DFT results

Calculations on LiSb$_2$Sn$_2$ (R-3m) with anisotropic Eliashberg theory in PBEsol yield a superconducting critical temperature T$_c$ (anisotropic Migdal–Eliashberg) of 1.9 K.